Electron carriers in monoclinic ZnTa$_{2}$O$_{6}$ (zinc tantalate) (space group C2/m) was studied in HSE06+SOC, where its highest power factor over relaxation time (300 K) equals 37 ×10¹⁰ W/(m K² s), its highest power factor over relaxation time (600 K) equals 53 ×10¹⁰ W/(m K² s) and its highest power factor over relaxation time (900 K) equals 55 ×10¹⁰ W/(m K² s).

Ga8BiAs7 (space group F-43m) was studied in r2SCAN meta-GGA, where its mean linear thermal expansion at 300 K equals 7.1 ppm/K, its mean linear thermal expansion from 300 to 1000 K equals 7.6 ppm/K, its fully quasi harmonic thermal expansion at 300 K equals 7.3 ppm/K, its mean Gruneisen parameter at 300 K equals 0.86, its thermal pressure at 300 K equals 1.4 MPa/K and its zero point swelling equals 0.38 % of volume.

cubic ZnCo$_{2}$O$_{4}$ (zinc cobaltite) (space group Fd-3m) (temperature: 300 K) was studied in r2SCAN+U, where its median free path (heat carriers) equals 260 nm, its median speed (heat carriers) equals 3.9 km/s and its median lifetime (heat carriers) equals 46 ps.

hexagonal Ni$_{7}$Co (space group P-6m2) was studied in r2SCAN meta-GGA (remark: without LO-TO splitting), where its highest zone-center phonon equals 291 cm⁻¹.

rhombohedral Fe$_{3}$Ti$_{2}$As$_{2}$ (space group R3m) was studied in r2SCAN meta-GGA, where its electronic permittivity equals 27.3, its ionic permittivity equals 28.4, its refractive index equals 5.22, its birefringence equals 0.135, its reflectance below the gap equals 0.461 and its electronic polarisability equals 19.3 Å³ per formula unit.

rhombohedral MnSO$_{3}$ (manganese(II) sulfite) (space group R-3) was studied in r2SCAN+U and HSE06, where its highest polar longitudinal frequency equals 992 cm-1.

orthorhombic CuBaF$_{5}$ (space group Immm) was studied in r2SCAN meta-GGA, where its highest polar longitudinal frequency equals 678 cm-1.

Within r2SCAN+U, O3-sodium ferrite (temperature: 300 K) is found to have a cubic forces at classical thermal displacements percent of harmonic of 17, a four phonon percent of heat carrying phonons scattering of 7 and a tunnelling percent of conductivity of 2.